Calculated properties

K3NbSe4 (Pnma); r²SCAN+rVV10; volume 31.9 A^3/atom
Ba2InSn8 (P-1); DFT-r2SCAN; volume 31.9 A^3/atom
C10H10CoF6O5 (P-1); r²SCAN+rVV10; volume 10.1 A^3/atom
PdTl2Se2 (Pbam); r²SCAN+rVV10; volume 25.4 A^3/atom
HfTiInC (P63mc); DFT-r2SCAN; volume 16.3 A^3/atom
Mg3IrPt2 (P4/mmm); DFT-r2SCAN; volume 15.1 A^3/atom
ScAl2B28 (P1); DFT-r2SCAN; volume 7.9 A^3/atom
CrMg30CaO32 (P4/mmm); r²SCAN+U; volume 9.5 A^3/atom